DFT results

| Formula | Case | Method | Remark | ¹³⁹La Fermi contact hyperfine coupling [MHz] | Lanthanum-139 axial hyperfine parameter b (with A∥ = a + 2b) [MHz] |
|---|---|---|---|---|---|
| hexagonal lanthana | Cu_La, charge +1, spin 1/2, about C1 symmetry, nucleus: La with 7 O at 2.33 to 2.81 Å, 2.81 Å from the atom with the most spin | DFT-HSE06 | a lower, rearranged state exists; the isotropic part lacks core polarization | -12.5 | -0.84 |